MACE-MPA-0 (machine-learned potential) gives Sr2LuAsO6 (No. 225) a formation energy of -2.81 eV per atom.

r²SCAN predicts that MoWRh6 (No. 187) has a volume of 14.0 Å³ per atom.

PBEsol gives BaCaS2O8 (R-3) a hole mass (harmonic mean over directions) of 2.334 m_e, a shear modulus (Hill average) of 26.42 GPa, a Young's modulus (Hill average) of 67.52 GPa, an elastic constant C11 of 90.14 GPa and an elastic constant C12 of 36.56 GPa.

r²SCAN gives Zn3SSe2 (I-4m2) (+0.8% biaxial strain in the (001) plane) a theoretical band gap of 2.06 eV.

PBEsol gives MgCdSn2Bi4 (No. 82) a theoretical band gap of 0.00 eV.

PET-OMAD-S (machine-learned potential) predicts that Cu2HgSnSe2Te2 (Fmm2) has a lowest optical phonon at the zone centre (negative if imaginary) of 31.44 cm⁻¹.

PBEsol gives HfIrSi2 (No. 31) a volume of 15.0 Å³ per atom.

HSEsol predicts that SnSi9 (No. 160) (remark: doubtful: the gap is so narrow that the bands may be inverted) has a hole mass (harmonic mean over directions) of 0.234 m_e.

HSE06 predicts that BaPt3 (No. 166) (-1.5% axial strain in the [11-20] direction) has a lowest optical phonon at the zone centre (negative if imaginary) of 20.75 cm⁻¹.

rVV10 predicts that YSeI (No. 59) (remark: without LO-TO splitting) has a highest zone-center phonon frequency of 193 cm⁻¹.

HSEsol predicts that Au7Ga (Fm-3m) has a theoretical band gap of 0.00 eV.

PBEsol predicts that Na2LiRhH6 (No. 164) has a formation energy of -0.41 eV per atom.

HSE06 predicts that BaWSe4 (No. 141) (+2% biaxial strain parallel to (001)) has a theoretical band gap of 1.75 eV.

r²SCAN gives TlSeO3F (No. 11) a mean electronic relative permittivity of 3.756 and a long-wavelength refractive index (mean over directions) of 1.938.

r²SCAN gives AgAlSiTe3Se (P1) a volume of 29.6 Å³ per atom.

OFR2 predicts that CoPtCu (No. 44) has a density of states within about 0.2 eV of the Fermi level of 0.976 states/eV per atom, a mean Fermi velocity of 2.957 10⁵ m/s, a spin polarisation near the Fermi level of -67.32 % and a largest spin moment on one atom of 1.852 μB.

r2SCAN+SOC predicts that Au4CuSi (P4/mmm) has a density of states within about 0.2 eV of the Fermi level of 0.359 states/eV per atom.

HSE06+D3(BJ) predicts that Ga4TeS3H4 (No. 1) has a mean electron effective mass of 0.44 electron masses.

LDA predicts that Rb2NaP (P63/mmc) has a bulk modulus of 19 GPa.

PBEsol+DMFT gives NbAuB (No. 189) a largest lasting moment of a d shell in the paramagnet of 0.196 μB, a largest instantaneous moment of a d shell of 1.736 μB and a mass enhancement of the quasiparticles of 1.137.

r2SCAN+D3(BJ) predicts that Cu2ZrCl6 (R-3) (remark: doubtful) has a mean electron effective mass of 1.95 electron masses.

N12-SX predicts that HfZrSe3Te (No. 156) has a density of states within about 0.2 eV of the Fermi level of 0.096 states/eV per atom.

PBEsol predicts that AgBSSe (No. 24) has a bulk modulus of 94 GPa.

SevenNet-0 (machine-learned potential) predicts that MgHg4Se2Te3 (No. 119) has an elastic constant C44 of 14.00 GPa, a Poisson's ratio (Hill average) of 0.379, a longitudinal speed of sound in a polycrystal of 2.688 km/s, a transverse speed of sound in a polycrystal of 1.188 km/s and an elastic Debye temperature of 123.7 K.